crystal	space group	theory	magnetization M [μ_B/atom]
monoclinic KO8V3	Pc, No. 7	r2SCAN+rVV10	0.00
cubic CoIr3	Pm-3m, No. 221	r2SCAN	0.00